{"formula": "monoclinic LaGaTiO5", "sg": "C2/c, #15", "case": "(110) surface, top layer O, then LaGaO, from the bulk band edges", "xc": "hybrid DFT (HSE06)", "ionization potential [eV]": 6.57}
{"formula": "monoclinic C11H13ClN2O2", "sg": "P21, #4", "case": "hydrogen vacancy (V_H), site 2a: 0.18 0.02 0.57", "xc": "r2SCAN+rVV10 with HSE06 band edges", "remark": "further charges may be stable", "transition level above valence band (0/-1) [eV]": 1.68, "transition level below conduction band (0/-1) [eV]": 2.49}
{"formula": "triclinic SrSb2F12", "sg": "P-1, #2", "case": "chromium at the antimony position (Cr_Sb)", "xc": "r2SCAN+rVV10 with HSE06 band edges", "zero phonon line (hole capture at charge -1) [eV]": 4.05, "relaxation energy (hole capture at charge -1) [eV]": 1.22, "mean phonon energy (hole capture at charge -1) [meV]": 58, "lower bound on the Huang Rhys factor (hole capture at charge -1)": 21.2, "classical barrier to nonradiative capture (hole capture at charge -1) [eV]": 1.63, "emission peak if radiative (hole capture at charge -1) [eV]": 2.83}
{"formula": "simple cubic polonium", "case": "(110) surface, top layer a half-occupied layer of Po, then Po", "xc": "r2SCAN+rVV10", "work function [eV]": 4.49}
{"formula": "monoclinic gallium vanadate (GaVO4)", "sg": "C2/m, #12", "case": "fluorine at the oxygen position (F_O), lattice site 4i, frac. coords [0.37, 0, 0.3]", "xc": "r2SCAN with HSE06 band edges", "remark": "further charges may be stable", "unpaired electrons (charge +1)": 0.00, "unpaired electrons (charge 0)": 1}
{"formula": "orthorhombic HgGeSe", "sg": "Pmn21, #31", "case": "(010) surface, top layer Hg, then Hg, from the bulk band edges", "xc": "r2SCAN+rVV10", "ionization potential [eV]": 4.87}
{"formula": "chalcopyrite cadmium silicon phosphide", "case": "cobalt at the cadmium position (Co_Cd)", "xc": "r2SCAN with HSE06 band edges", "emission width at 300 K (hole capture at charge -1) [eV]": 0.25}
{"formula": "Si", "case": "Ge migration by the interstitial mechanism, diamond-cubic, charge 0", "xc": "CCSD(T) embedded in RPA+", "migration barrier (in all three dimensions) [eV]": 0.45}
{"formula": "germanium (Ge)", "case": "Co_i migration, diamond-cubic, +1 charge state, unpaired electrons: 2", "xc": "RPA+ on r2SCAN's orbitals", "remark": "The search reached its limit of time before it had tried every likely hop, so a lower path is likelier than usual", "migration barrier (in all three dimensions) [eV]": 0.35}
{"formula": "tetragonal VPt8", "sg": "I4/mmm, #139", "case": "(110) surface, top layer 3 Pt, then VPt2", "xc": "DFT (r2SCAN)", "work function [eV]": 5.44}
{"formula": "orthorhombic bismuth chromite", "case": "(010) surface, top layer a half-occupied layer of BiO, then O", "xc": "r2SCAN+U", "empty surface states below conduction bottom [eV]": 0.68, "tensile surface stress averaged over directions [N/m]": 1.5}
{"formula": "LiBa2N", "sg": "P42/nmc", "case": "(101) surface, ending in Li over 2 Ba", "xc": "r2SCAN+rVV10", "surface energy [J/m²]": 0.36}
{"formula": "cubic Ti3AuH3", "sg": "Pm-3n, #223", "case": "(211) surface, top layer TiH, then TiAuH", "xc": "DFT (r2SCAN)", "tensile surface stress averaged over directions [N/m]": 1.9}
{"formula": "rhombohedral RbDyS2", "sg": "R-3m, #166", "case": "thulium at the dysprosium position (Tm_Dy)", "xc": "r2SCAN+rVV10 with HSE06 band edges", "unpaired electrons outside 4f shells (charge +1)": 1, "unpaired electrons outside 4f shells (charge 0)": 0.00}
{"formula": "zirconia (ZrO2)", "case": "zirconium-vacancy-assisted migration of zirconium-site tin, monoclinic, -4 charge state", "xc": "RPA+ on HSE06's orbitals", "remark": "this method missed its lab check", "migration barrier (along [0 0 1]) [eV]": 2.36}
{"formula": "VCr2C2", "sg": "Cmcm", "case": "(130) surface, ending in V over C", "xc": "DFT (r2SCAN)", "moment within spheres of topmost atoms (Cr) [μB]": 2.40}
{"formula": "Sr2NF", "sg": "Fd-3m", "case": "(210) surface, ending in Sr over Sr2N2F2", "xc": "DFT (r2SCAN)", "filled surface states above valence top [eV]": 0.12, "empty surface states below conduction bottom [eV]": 0.67, "tensile surface stress averaged over directions [N/m]": 0.0}
{"formula": "orthorhombic FePt5", "sg": "Cmmm, #65", "case": "(001) surface, top layer 3 Pt, then FePt2 and, on the other side, top layer FePt2, then 3 Pt", "xc": "DFT (r2SCAN)", "mean surface energy [J/m²]": 2.17, "mean tensile surface stress averaged over directions [N/m]": 2.8}
{"formula": "rhombohedral Sr3CoIrO6", "sg": "R-3c, #167", "xc": "DFT (r2SCAN)", "formation energy [eV per atom]": -2.19}
{"formula": "hexagonal Ba2Zn2As2O", "sg": "P63/mmc, #194", "case": "neutral oxygen vacancy (V_O), at the O-rich extreme", "xc": "DFT (r2SCAN)", "unrelaxed formation energy [eV]": 4.63, "change of net moment [μB]": 0.0}
{"formula": "ZnAl2Se4", "sg": "Fd-3m", "case": "(111) surface, ending in half a plane of Al over Se, from the bulk band edges", "xc": "hybrid DFT (HSE06)", "ionization potential [eV]": 7.13}
{"formula": "monoclinic Bi6HfO8(PO4)2", "sg": "C2, #5", "case": "native hafnium interstitial (Hf_i)", "xc": "DD-RSH-CAM", "remark": "further charges may be stable", "transition level above valence band (+1/0) [eV]": 4.50, "transition level below conduction band (+1/0) [eV]": 0.47}
{"formula": "orthorhombic K2CdPb", "sg": "Cmcm, #63", "case": "(100) surface, top layer K, then CdPb, from the bulk band edges", "xc": "DFT (r2SCAN)", "electron affinity [eV]": 1.89}
{"formula": "wurtzite aluminum arsenide", "case": "beryllium at the aluminum position (Be_Al), under the most favorable growth conditions for the defect", "xc": "r2SCAN with HSE06 band edges", "formation energy with Fermi level in mid gap [eV]": -0.12}
{"formula": "YTi0.25Cr0.75O3", "sg": "Pnma, #62", "case": "random alloy", "xc": "hybrid DFT (HSE06)", "calculated band gap [eV]": 2.17}
{"formula": "monoclinic Ag2Ga2TeSe3", "sg": "C2, #5", "case": "(20-1) surface, top layer Ag, then Se, from the bulk band edges", "xc": "hybrid DFT (HSE06)", "electron affinity [eV]": 4.29}
{"formula": "monoclinic ordered Ga0.25Al0.75N", "sg": "Cm, #8", "case": "antisite gallium on the aluminum sublattice (Ga_Al), 2a site (0.75, 0, 0.08), most favorable growth conditions for the defect", "xc": "r2SCAN with HSE06 band edges", "formation energy with Fermi level in mid gap [eV]": 0.07}
{"formula": "monoclinic ordered Ga0.75Al0.25N", "sg": "Cm, #8", "case": "native nitrogen interstitial (N_i)", "xc": "r2SCAN with HSE06 band edges", "transition level above valence band (+2/+1) [eV]": 0.35, "transition level below conduction band (+2/+1) [eV]": 3.38, "transition level above valence band (+1/0) [eV]": 2.10, "transition level below conduction band (+1/0) [eV]": 1.63, "transition level above valence band (0/-1) [eV]": 2.72, "transition level below conduction band (0/-1) [eV]": 1.01}
{"formula": "wurtzite gallium nitride", "case": "fluorine–sulfur defect pair (F_N–S_N)", "xc": "hybrid DFT (HSE06)", "metastable transition level above valence band (+3/+2) [eV]": 2.10, "metastable transition level below conduction band (+3/+2) [eV]": 1.10, "metastable transition level above valence band (+2/+1) [eV]": 1.55, "metastable transition level below conduction band (+2/+1) [eV]": 1.64}
{"formula": "zinc-blende InP", "sg": "F-43m", "case": "Si on In's site next to interstitial H", "xc": "hybrid DFT (HSE06)", "transition level above valence band (+2/0) [eV]": 0.77, "transition level below conduction band (+2/0) [eV]": 0.58}
{"formula": "tetragonal LaCr4Al8", "sg": "I4/mmm, #139", "case": "(110) surface, top layer 2 Al, then 2 Al and 2 Cr", "xc": "DFT (r2SCAN)", "work function [eV]": 4.13}
{"formula": "triclinic sodium metaphosphate (NaPO3)", "sg": "P-1, #2", "case": "lithium at the sodium position (Li_Na), Wyckoff position 2i (0.42, 0.74, 0.7), at the chemical potential limit that most favours the defect", "xc": "r2SCAN with HSE06 band edges", "formation energy with Fermi level in mid gap [eV]": 0.20}